Task: estimate the DD-r²SCANH with spin-orbit coupling result for RbRuC3N3 in Fm-3m.
Answer: minimum direct energy gap less the fundamental gap with the dielectric-dependent hybrid DD-r²SCANH 0.00 eV

Q: What does HSE06 give for neodymium oxyfluoride in F-43m (remark: 4f levels left out)?
A: The calculated electronic band gap is 6.92 eV.

Task: estimate the HSE06+D3 result for Sn3LaNaTe5 in R3m.
Answer: calculated lowest direct bandgap 1.05 eV, D_calc 6.11 g/cm³ and decomposition energy ΔEd (compound minus competing phases) 31 meV atom⁻¹

Task: estimate the PBEsol result for Y5SrP2S4 in P-3m1 (wavelength: 633, thickness: 10).
Answer: lowest principal plasma energy 2.75 eV, ratio of the second-largest to the largest principal plasma energy 1, transparency bandwidth above the lowest plasmon energy 0.14 eV, R(633 nm) 8 %, negative of the ratio of the real to the imaginary part of the permittivity at 633 nm 0.00 and L* 46

Q: What does r2SCAN give for Heusler Zn2MgY?
A: The D_calc is 5.19 g/cm³, the decomposition energy ΔEd (compound minus competing phases) is -23 meV atom⁻¹, the energy of cohesion is 2.56 eV atom⁻¹ and the total density of states (TDOS) at EF is 0.32 per eV per atom.

Q: What does r²SCAN+rVV10 give for a Be3TeSe2(3 3 -1) slab in Cc?
A: The surface energy σ is 0.64 J m-2.

Q: What does full matrix elements in PBEsol, on HSE06's bands give for HfOS in P213 (carriers: holes)?
A: The μh from full matrix elements is 42 cm²/Vs.

Task: estimate the HSE06 with spin-orbit coupling where it matters, over all directions result for ordered GeSe0.25S0.75 in P-1.
Answer: effective mass of electrons 0.50 m_0

Task: estimate the r²SCAN+U result for WCaRa2O6 in Fm-3m (temperature: 300).
Answer: lattice thermal conductivity along the most conductive direction at 300 K (BTE, r2SCAN+U) 3.78 W/mK, average lattice thermal conductivity of the isotopically pure crystal at 300 K (BTE, r2SCAN+U) 3.81 W/mK, four-phonon contribution to the total scattering rate of heat-carrying phonons at 300 K (BTE, r2SCAN+U) 12.6 %, MFP above which phonons contribute half of κL at 300 K from the Boltzmann transport equation with r²SCAN+U 36.5 nm, lattice thermal conductivity along the a axis at 300 K from the Boltzmann transport equation with r2SCAN+U 3.78 W/mK and κ_lat,b (300 K, BTE, r²SCAN+U) 3.78 W/mK

Q: What does r2SCAN give for a MoWV(11-21) slab in P3m1?
A: The surface energy σ is 3.58 J m-2.

Task: estimate the r2SCAN result for an Ir3LaSiB(11-21) slab in P-6m2.
Answer: surface energy σ 1.60 J m-2

Task: estimate the r²SCAN+rVV10 result for orthorhombic SiAs2 in Pbam.
Answer: lattice contribution to the thermal conductivity at 300 K, maximized over direction (Boltzmann equation, r2SCAN functional) 42.77 W/mK

Task: estimate the r²SCAN+rVV10 result for LiCa2Y2AsS4 in C2/m.
Answer: K0 61 GPa

Q: What does r²SCAN+rVV10 give for Ga2HgS2 in P-6m2?
A: The D_calc is 5.69 g/cm³, the decomposition energy ΔEd (compound minus competing phases) is 38 meV atom⁻¹ and the energy of cohesion is 3.17 eV atom⁻¹.

Q: What does r²SCANh give for Al2Ga4P4S3 in Pmn2_1?
A: The calculated electronic band gap is 2.43 eV.

Q: What does HSE06 with spin-orbit coupling where it matters, averaged at 300 K, over all directions give for Zn2SnON2 in I-4m2?
A: The ⟨mh*⟩ (HSE06) is 1.25 m_0.